Calculated properties

Rb2Zn5Sb4 (Cmcm) (r2SCAN structure, axes b < a < c) was studied in DFT (PBEsol) (remark: without dispersion, so weakly bound layers or chains may lie too far apart; its Fermi surface is small, so slight doping could change this greatly; it has a gap, or nearly one, in some functional, so may be no metal), where its specific Sharvin conductance, (001) plane equals 0.0357 ×10¹⁵ S/m², its specific Sharvin conductance, (100) plane equals 0.0427 ×10¹⁵ S/m², its specific Sharvin conductance, (010) plane equals 0.0281 ×10¹⁵ S/m², its specific Sharvin conductance, (110) plane equals 0.0335 ×10¹⁵ S/m², its specific Sharvin conductance, (101) plane equals 0.0416 ×10¹⁵ S/m² and its specific Sharvin conductance, (011) plane equals 0.0300 ×10¹⁵ S/m².
Within r2SCAN with spin–orbit coupling, Li₂IrIn (F4̄3m) (at the r2SCAN equilibrium geometry) is found to have a specific Sharvin conductance, (001) plane of 0.644 ×10¹⁵ S/m², a specific Sharvin conductance, (110) plane of 0.625 ×10¹⁵ S/m² and a specific Sharvin conductance, (111) plane of 0.620 ×10¹⁵ S/m².
TiPdGe (P6̄2m) (at the r2SCAN equilibrium geometry) was studied in HSE06 hybrid DFT, where its specific Sharvin conductance, (0001) plane equals 0.127 ×10¹⁵ S/m², its specific Sharvin conductance, (101̄0) plane equals 0.100 ×10¹⁵ S/m², its specific Sharvin conductance, (112̄0) plane equals 0.103 ×10¹⁵ S/m² and its specific Sharvin conductance, (101̄1) plane equals 0.123 ×10¹⁵ S/m².
CaMgPb (Pnma) (r2SCAN cell and atomic positions, with c > a > b) was studied in LAK (remark: its Fermi surface is small, so slight doping could change this greatly), where its specific Sharvin conductance, (111) plane equals 0.0459 ×10¹⁵ S/m².
Within DFT (PBEsol), L10 NiZn (at the r2SCAN equilibrium geometry) is found to have a specific Sharvin conductance, (001) plane of 1.05 ×10¹⁵ S/m², a specific Sharvin conductance, (100) plane of 0.699 ×10¹⁵ S/m², a specific Sharvin conductance, (110) plane of 0.606 ×10¹⁵ S/m², a specific Sharvin conductance, (101) plane of 0.787 ×10¹⁵ S/m² and a specific Sharvin conductance, (111) plane of 0.740 ×10¹⁵ S/m².
TaNiAs (Pnma) (r2SCAN cell and atomic positions, with c > a > b) was studied in r2SCAN meta-GGA, where its specific Sharvin conductance, (001) plane equals 0.149 ×10¹⁵ S/m², its specific Sharvin conductance, (100) plane equals 0.156 ×10¹⁵ S/m², its specific Sharvin conductance, (010) plane equals 0.149 ×10¹⁵ S/m², its specific Sharvin conductance, (110) plane equals 0.153 ×10¹⁵ S/m², its specific Sharvin conductance, (101) plane equals 0.158 ×10¹⁵ S/m² and its specific Sharvin conductance, (011) plane equals 0.149 ×10¹⁵ S/m².
L21 Ni₂ZrAl (at the r2SCAN equilibrium geometry) was studied in r2SCAN with spin–orbit coupling (remark: the lattice has imaginary phonons at 295 K in one or more functionals), where its specific Sharvin conductance, (001) plane equals 0.689 ×10¹⁵ S/m², its specific Sharvin conductance, (110) plane equals 0.771 ×10¹⁵ S/m² and its specific Sharvin conductance, (111) plane equals 0.834 ×10¹⁵ S/m².
TaOsTe₄ (Pmn2₁) (structure optimized with r2SCAN, axes chosen so that c > b > a) was studied in r2SCAN with spin–orbit coupling (remark: without dispersion, so weakly bound layers or chains may lie too far apart), where its specific Sharvin conductance, (111) plane equals 0.196 ×10¹⁵ S/m².
Rb2Au3Tl (Pmma) (r2SCAN structure, axes a < b < c) was studied in r2SCAN with spin–orbit coupling, where its specific Sharvin conductance, (111) plane equals 0.0652 ×10¹⁵ S/m².
Within r2SCAN with spin–orbit coupling, ScNi2In (Fm-3m) (r2SCAN structure) is found to have a specific Sharvin conductance, (001) plane of 0.733 ×10¹⁵ S/m², a specific Sharvin conductance, (110) plane of 0.817 ×10¹⁵ S/m² and a specific Sharvin conductance, (111) plane of 0.876 ×10¹⁵ S/m².
SrHg (Pm3̄m) (at the r2SCAN equilibrium geometry) was studied in DFT (PBEsol), where its specific Sharvin conductance, (001) plane equals 0.468 ×10¹⁵ S/m², its specific Sharvin conductance, (110) plane equals 0.519 ×10¹⁵ S/m² and its specific Sharvin conductance, (111) plane equals 0.543 ×10¹⁵ S/m².
TiRhSi (Pnma) (r2SCAN cell and atomic positions, with c > a > b) was studied in HSE06 hybrid DFT, where its specific Sharvin conductance, (001) plane equals 0.519 ×10¹⁵ S/m², its specific Sharvin conductance, (100) plane equals 0.391 ×10¹⁵ S/m², its specific Sharvin conductance, (010) plane equals 0.512 ×10¹⁵ S/m², its specific Sharvin conductance, (110) plane equals 0.473 ×10¹⁵ S/m², its specific Sharvin conductance, (101) plane equals 0.476 ×10¹⁵ S/m² and its specific Sharvin conductance, (011) plane equals 0.519 ×10¹⁵ S/m².
Within RPBE, ZrGa2-type Al₂Ti (cell chosen so that a < b) (remark: not checked against measurements) is found to have a specific Sharvin conductance, (111) plane of 0.409 ×10¹⁵ S/m² and a direction-averaged specific Sharvin conductance of 0.389 ×10¹⁵ S/m².
Within r2SCAN with spin–orbit coupling, Zr2Ni2Sn (P42/mnm) (r2SCAN structure) is found to have a specific Sharvin conductance, (001) plane of 0.357 ×10¹⁵ S/m², a specific Sharvin conductance, (100) plane of 0.254 ×10¹⁵ S/m², a specific Sharvin conductance, (110) plane of 0.245 ×10¹⁵ S/m², a specific Sharvin conductance, (101) plane of 0.316 ×10¹⁵ S/m² and a specific Sharvin conductance, (111) plane of 0.301 ×10¹⁵ S/m².
Within HSE06 hybrid DFT, ilmenite AgBiO₃ (at the r2SCAN equilibrium geometry) (remark: its Fermi surface is small, so slight doping could change this greatly; this method found a gap on its coarse mesh, which may be false) is found to have a specific Sharvin conductance, (0001) plane of 0.00435 ×10¹⁵ S/m², a specific Sharvin conductance, (101̄0) plane of 0.00432 ×10¹⁵ S/m², a specific Sharvin conductance, (112̄0) plane of 0.00431 ×10¹⁵ S/m² and a specific Sharvin conductance, (101̄1) plane of 0.00437 ×10¹⁵ S/m².
Within HSE06 hybrid DFT, D019 MoRh₃ (at the r2SCAN equilibrium geometry) is found to have a specific Sharvin conductance, (0001) plane of 0.842 ×10¹⁵ S/m², a specific Sharvin conductance, (101̄0) plane of 0.697 ×10¹⁵ S/m², a specific Sharvin conductance, (112̄0) plane of 0.703 ×10¹⁵ S/m² and a specific Sharvin conductance, (101̄1) plane of 0.848 ×10¹⁵ S/m².
alpha-NiAs₂ (structure optimized with r2SCAN, axes chosen so that c > b > a) was studied in DFT (PBEsol), where its specific Sharvin conductance, (001) plane equals 0.185 ×10¹⁵ S/m², its specific Sharvin conductance, (100) plane equals 0.148 ×10¹⁵ S/m², its specific Sharvin conductance, (010) plane equals 0.152 ×10¹⁵ S/m², its specific Sharvin conductance, (110) plane equals 0.151 ×10¹⁵ S/m², its specific Sharvin conductance, (101) plane equals 0.160 ×10¹⁵ S/m² and its specific Sharvin conductance, (011) plane equals 0.167 ×10¹⁵ S/m².
TiNiAs (Pnma) (r2SCAN cell and atomic positions, with c > a > b) was studied in DFT (PBEsol), where its specific Sharvin conductance, (111) plane equals 0.336 ×10¹⁵ S/m².
Within DFT (PBEsol), Ti₆Ge₅ (Ibam) (r²SCAN geometry, c < a < b setting) is found to have a specific Sharvin conductance, (111) plane of 0.420 ×10¹⁵ S/m².
SrAg (Pnma) (r2SCAN-optimized geometry with lattice parameters b < c < a) was studied in LAK, where its specific Sharvin conductance, (001) plane equals 0.270 ×10¹⁵ S/m², its specific Sharvin conductance, (100) plane equals 0.341 ×10¹⁵ S/m², its specific Sharvin conductance, (010) plane equals 0.366 ×10¹⁵ S/m², its specific Sharvin conductance, (110) plane equals 0.390 ×10¹⁵ S/m², its specific Sharvin conductance, (101) plane equals 0.282 ×10¹⁵ S/m² and its specific Sharvin conductance, (011) plane equals 0.341 ×10¹⁵ S/m².
Within r2SCAN meta-GGA, RbAu₄In₆ (P6̄m2) (at the r2SCAN equilibrium geometry) is found to have a specific Sharvin conductance, (0001) plane of 0.523 ×10¹⁵ S/m², a specific Sharvin conductance, (101̄0) plane of 0.361 ×10¹⁵ S/m², a specific Sharvin conductance, (112̄0) plane of 0.366 ×10¹⁵ S/m² and a specific Sharvin conductance, (101̄1) plane of 0.492 ×10¹⁵ S/m².
CrB-type ZrSi was studied in LAK (remark: not checked against measurements), where its specific Sharvin conductance, (001) plane equals 0.345 ×10¹⁵ S/m², its specific Sharvin conductance, (100) plane equals 0.305 ×10¹⁵ S/m², its specific Sharvin conductance, (010) plane equals 0.296 ×10¹⁵ S/m², its specific Sharvin conductance, (110) plane equals 0.311 ×10¹⁵ S/m², its specific Sharvin conductance, (101) plane equals 0.305 ×10¹⁵ S/m² and its specific Sharvin conductance, (011) plane equals 0.348 ×10¹⁵ S/m².
Within HSE06 hybrid DFT, Ba3Pt4Al4 (Cmcm) (r2SCAN structure, axes b < a < c) is found to have a specific Sharvin conductance, (111) plane of 0.255 ×10¹⁵ S/m².
Within r2SCAN with spin–orbit coupling, YMo6Se8 (R-3) (r2SCAN structure) is found to have a specific Sharvin conductance, (0001) plane of 0.226 ×10¹⁵ S/m², a specific Sharvin conductance, (101̄0) plane of 0.0864 ×10¹⁵ S/m², a specific Sharvin conductance, (112̄0) plane of 0.0872 ×10¹⁵ S/m² and a specific Sharvin conductance, (101̄1) plane of 0.144 ×10¹⁵ S/m².
Within r2SCAN with spin–orbit coupling, CaPdAl (Pbcm) (r²SCAN geometry, c < a < b setting) is found to have a specific Sharvin conductance, (111) plane of 0.339 ×10¹⁵ S/m².
Within HSE06 hybrid DFT, LuPt₂Si₂ (I4/mmm) (at the r2SCAN equilibrium geometry) is found to have a specific Sharvin conductance, (001) plane of 0.733 ×10¹⁵ S/m², a specific Sharvin conductance, (100) plane of 0.611 ×10¹⁵ S/m², a specific Sharvin conductance, (110) plane of 0.592 ×10¹⁵ S/m², a specific Sharvin conductance, (101) plane of 0.643 ×10¹⁵ S/m² and a specific Sharvin conductance, (111) plane of 0.613 ×10¹⁵ S/m².
Within LAK, K₂SnBi (Pbcm) (r²SCAN geometry, c < a < b setting) (remark: without dispersion, so weakly bound layers or chains may lie too far apart) is found to have a specific Sharvin conductance, (111) plane of 0.121 ×10¹⁵ S/m².
Within DFT (PBEsol), ZrCuGe (Pnma) (r2SCAN cell and atomic positions, with c > a > b) is found to have a specific Sharvin conductance, (111) plane of 0.357 ×10¹⁵ S/m².
SrPtGe (P2₁3) (at the r2SCAN equilibrium geometry) was studied in r2SCAN with spin–orbit coupling, where its specific Sharvin conductance, (001) plane equals 0.163 ×10¹⁵ S/m², its specific Sharvin conductance, (110) plane equals 0.178 ×10¹⁵ S/m² and its specific Sharvin conductance, (111) plane equals 0.185 ×10¹⁵ S/m².
Y₃Os₈B₆ (Fmmm) (structure optimized with r2SCAN, axes chosen so that c > b > a) was studied in DFT (PBEsol), where its specific Sharvin conductance, (001) plane equals 0.477 ×10¹⁵ S/m², its specific Sharvin conductance, (100) plane equals 0.492 ×10¹⁵ S/m², its specific Sharvin conductance, (010) plane equals 0.442 ×10¹⁵ S/m², its specific Sharvin conductance, (110) plane equals 0.484 ×10¹⁵ S/m², its specific Sharvin conductance, (101) plane equals 0.493 ×10¹⁵ S/m² and its specific Sharvin conductance, (011) plane equals 0.469 ×10¹⁵ S/m².
Within r2SCAN meta-GGA, ScPd (Pm-3m) (remark: not checked against measurements) is found to have a specific Sharvin conductance, (001) plane of 0.844 ×10¹⁵ S/m², a specific Sharvin conductance, (110) plane of 0.960 ×10¹⁵ S/m², a specific Sharvin conductance, (111) plane of 1.02 ×10¹⁵ S/m² and a direction-averaged specific Sharvin conductance of 0.955 ×10¹⁵ S/m².
Within r2SCAN with spin–orbit coupling, B20 PtAl (at the r2SCAN equilibrium geometry) is found to have a specific Sharvin conductance, (001) plane of 0.188 ×10¹⁵ S/m², a specific Sharvin conductance, (110) plane of 0.190 ×10¹⁵ S/m² and a specific Sharvin conductance, (111) plane of 0.194 ×10¹⁵ S/m².